Simulation summary

* VTaGe₄ (P-1, #2): HSE12 computed bandgap energy 0.00 eV
* InAl₂GaBAs₅ (Cm, #8): revPBE0 computed bandgap energy 2.12 eV
* BaSr3Mg2Sb4 (Cm): sX-LDA computed bandgap energy 1.13 eV
* Li₂InScSe₃S (P1, #1): HSE12s computed bandgap energy 3.28 eV
* ZrTi₄MoN₆ (P3m1, #156): optB88-vdW computed bandgap energy 0.00 eV
* HfPtS3Te (P3m1): hybrid DFT (HSE06) computed bandgap energy 0.00 eV
* HfZrPdZn (P4mm, #99): DFT (LDA) computed bandgap energy 0.00 eV
* AgBS₂ (C2/c, #15), -3% (001) biaxial strain: HSE06+D3 computed bandgap energy 2.64 eV
* CsScS2 (P63/mmc): hybrid DFT (HSE06) computed bandgap energy 2.69 eV
* La₃CAs (Pm-3m, #221): r2SCAN+D3(BJ) computed bandgap energy 0.00 eV
* zinc blende lithium chloride: DD-r2SCANH computed bandgap energy 9.49 eV [lab value: LiCl (NaCl structure, Fm-3m): band gap = 9.5 eV (approximate value)]
* Sc₃Mn₂Pd (P4/mmm, #123): hybrid DFT (HSE06) computed bandgap energy 0.00 eV
* SrMgPd₂Zn (I-4m2, #119): hybrid DFT (HSE06) computed bandgap energy 0.00 eV
* InGa7Se6S2 (P3m1), at 2 GPa: mTASK computed bandgap energy 2.13 eV
* Sc₅C₃N (P6₃mc, #186): HISS computed bandgap energy 0.84 eV
* Li₃AgCl₄ (R3m, #160), (0001) in-plane biaxial strain of +2%, no out-of-plane cell relaxation: DD-PBE0 computed bandgap energy 6.09 eV